Crystal; Space group; Functional; Remark; Magnetic moment [μB per atom]
Hf2RuPdAs2; I-42d; r2SCAN; -; 0.00
lithium gallium nitride (Li3Ga3N4); R3m; HSE06; -; 0.00
beryllium sulfide (Be27S26); F-43m; r2SCAN; -; 0.00
BiCu2SbS4; Pmn2_1; r2SCAN+rVV10; -; 0.00
potassium copper platinum sulfide (KCuPtS3); C2/m; r2SCAN; -; 0.00
Li2S2O7; Pnma; r2SCAN; -; 0.00
Cs13NaMgGe16; P21/c; r2SCAN; -; 0.00
GdMgAlSiN4; I-4; HSE06; the magnetic order is undecided; 0.00